non-crystalline SiO2 with 4.1 surface OH groups per square nanometer, bis(tert-butylimido)bis(dimethylamido)molybdenum adsorbed on a full inhibitor layer of bis(dimethylamino)dimethylsilane (bound by SiMe2(NMe2)2 + H* → SiC4H12N* + C2H7N; 2.1 per nm²), less one molecule per cell,, 1.45 nm² supercell | optB88-vdW//r²SCAN+rVV10 (remark: not checked against measurements; one patch of a glass that a learned potential made; the reference layer relaxed to a lower form; the slab has a lower form) | molecular E_ads, negative for exothermic adsorption -1.27 eV
the gas-phase dissociative ionization e⁻ + GeMeCl3 → GeCl3 + CH3⁺ + 2 e⁻ | r²SCAN-D4//ωB97X-D3(BJ) (remark: not checked against measurements) | thermochemical threshold E_th(0 K) 13.21 eV
EtI adsorbed on amorphous Si3N4 with 4.3 NH2 and 4.3 NH per nm², molecular adsorption, coverage 0.86 nm⁻² | rev-vdW-DF2//r²SCAN+rVV10 (remark: not checked against measurements; one small patch, and a learned potential made the glass; the surface is metastable, as it has a lower form) | energy of adsorption, negative when adsorption is favorable -0.50 eV
the gas-phase ion-pair formation e⁻ + Ge(vinyl)4 → Ge(vinyl)3⁺ + C2H3⁻ + e⁻ | PBE0-D3(BJ)//ωB97X-D3(BJ) (remark: not checked against measurements) | thermochemical threshold E_th(0 K) 9.10 eV
Ca-substituted polar orthorhombic Hf0.5Zr0.5O2 with Ca on 9.38% of cation sites and 4.69% of the O sites vacant to compensate it, stress-free boundary conditions, one quasirandom Zr15Hf14Ca3O61 simulation cell, whole-cell polarization switching that swaps polar and spacer layers | r²SCAN+rVV10 (remark: not checked against measurements; a more distorted form of the stress-free polar phase is lower; includes an atom's hop to another site) | ferroelectric switching barrier 7.5 meV per formula unit | energy of the switched state relative to the initial state, with the dopant sites unchanged -4.2 meV per formula unit | P_s = ΔP/2 along the c axis 36.5 μC/cm²
clean CoSi2(111) with the surface stacking sequence Si/Co/Si, O atom (bonded to N, and to Si of the surface) of intact adsorbed N2O, coverage 0.91 × 10¹⁴ cm⁻² | RPBE ΔSCF on r²SCAN+rVV10 geometries (remark: its lab check passed, but had no case like this; at best metastable, as a reacted form is lower) | O 1s binding energy (referenced to the Fermi level, calibrated to one measured line) 531.38 eV
InGaZnO4 (amorphous), reaction Ga-O + HF → Ga-F + H-O of one molecule with one Ga-O bond, for one 1.84 Å Ga–O bond chosen for its low-energy transition state, attacked Ga coordinated by 4 O, leaving O by 3 Ga, Ga–O–Ga angles 114° and 152° to that bond | PBE0-D3(BJ) on r²SCAN+rVV10 geometries (remark: a learned potential made the glass; the molecule falls apart with no barrier; the attacked bond doesn't fully break) | theoretical band gap E_g of the simulation cell (Γ point, product) 3.37 eV
dissociative electron attachment to gas-phase Co(OH) giving Co⁻ + OH | r²SCAN-D4//ωB97X-D3(BJ) (remark: not checked against measurements) | thermochemical threshold E_th(0 K) 2.68 eV